Simulation summary

| formula | symmetry | case | theory | remark | result |
|---|---|---|---|---|---|
| SiC | P63mc | vacancy on the Si sublattice at the C core of the 30° Shockley partial in the basal plane, 4H polytype, Burgers vector 1/3⟨1-100⟩, line along ⟨11-20⟩, glide plane (0001), core structure: glide set, with its core atoms paired along the line, one defect per 12.3 Å of line | DFT-r2SCAN | a neighbour fills the vacancy at the core or in the bulk | separation between the most favourable binding site and the centre of the dislocation core in charge state 0 0.5 angstrom |
| Si | Fd-3m | Si vacancy at the 90° Shockley partial, Burgers vector 1/6⟨112⟩, line along ⟨110⟩, glide plane (111), core structure: glide set, with the double-period reconstruction, one defect per 15.4 Å of line | DFT-r2SCAN | - | separation between the most favourable binding site and the centre of the dislocation core in charge state 0 0.8 angstrom; excess Voronoi cell volume in the defect-free core at its preferred segregation site (charge state 0) 0.0 % |
| Mo | Im-3m | interstitial Mo at the 1/2⟨111⟩ edge dislocation, Burgers vector 1/2⟨111⟩, line along ⟨112⟩, glide plane (110), one defect per 7.7 Å of line | DFT-PBEsol | - | distance r from the core center, most stable site 1.7 angstrom; excess Voronoi volume of its most stable site in the clean dislocation core 9.6 % |
| Ti | P63/mmc | Ti vacancy at the prismatic ⟨a⟩ edge dislocation, 1/3⟨11-20⟩(1-100) slip system, line direction ξ = [0001], 1 defect per 9.2 Å of line length | DFT-PBEsol | - | distance r from the core center, most stable site 1.4 angstrom; excess Voronoi volume of its most stable site in the clean dislocation core -4.4 % |